DFT results

| Formula | Symmetry | Theory | Result |
|---|---|---|---|
| Pd8Au | I4/mmm | r²SCAN | site moments (Au) 0.06 μB |
| CoIr5 | Cmmm | r²SCAN | log moment slope with log volume 1.35; hydrostatic bulk modulus 336 GPa |
| C10H8I3InO2 | P-1 | r²SCAN+rVV10 | mean Bader basin volume (In) 20.2 Å³; mean Bader basin volume (H) 6.7 Å³; mean Bader basin volume (C) 10.2 Å³; mean Bader basin volume (O) 13.5 Å³; mean Bader basin volume (I) 54.8 Å³ |
| La4Ni2Ru | I-42d | r²SCAN | elastic constant (C11) 80.4 GPa; elastic constant (C12) 37.0 GPa; elastic constant (C13) 37.1 GPa; elastic constant (C33) 77.1 GPa; elastic constant (C44) 6.5 GPa; elastic constant (C66) 7.1 GPa |
| GaNb4Te4Se4 | F-43m | r²SCAN+rVV10 | gap slope with pressure -16.5 meV/GPa; theoretical gap slope with log volume 1.01 eV; theoretical least direct gap slope with log volume 0.70 eV; log moment slope with log volume 1.31; hydrostatic bulk modulus 60.9 GPa |
| LaAl12 | I4/mmm | r²SCAN | reflectance (450 nm) 83 %; reflectance (550 nm) 84 %; reflectance (633 nm) 84 %; reflectance (650 nm) 84 % |
| Fr2Na3H5 | C2/m | r²SCAN | electrons per atom (filled shells, H 1s) 1.6; band centre from the valence band top (filled shells, H 1s) -0.62 eV |
| Sc2HfRu2 | Cmmm | r²SCAN | volume 19.6 Å³ per atom |
| BaMnZnP | P4/nmm | r²SCAN+rVV10 | quadrupole coupling size (Mn) 12.6 MHz; highest NQR line (Mn) 3.77 MHz; field gradient Vzz (Zn) 1.48 ×10²¹ V/m²; field gradient's asymmetry (Zn) 0.00; quadrupole coupling size (Zn) 4.35 MHz; highest NQR line (Zn) 1.31 MHz |
| Ti4Mn3Cu | Pmmm | r²SCAN | net moment 0.39 μB per atom |
| Au5Zn | C2/m | r²SCAN | states at the Fermi level 0.28 per eV per atom |
| NaTl3Np2Te6 | C2/m | r²SCAN+rVV10 | electrons per atom (filled shells, Te 5s) 1.7; band centre from the valence band top (filled shells, Te 5s) -10.20 eV; electrons per atom (filled shells, Te 5p) 4.4; band centre from the valence band top (filled shells, Te 5p) -1.67 eV |